First-principles data

Compound & System & Functional & ZPL position for electron capture by a center of charge +3 [eV] & Structural relaxation energy after a defect of charge +3 captures an electron [eV] & Mean phonon energy of the q → q − 1 electron-capture transition with q = +3 [meV] & S (Huang–Rhys, lower bound) for e⁻ capture at q = +3 & Classical ΔE$_b$ for nonradiative electron capture at charge +3 [eV] & Emission peak energy for radiative electron capture in charge state +3 [eV] \\
\hline
cassiterite (tin dioxide) & Cu interstitial & DD-RSH-CAM & 3.84 & 1.22 & 68 & 18.1 & 1.40 & 2.62 \\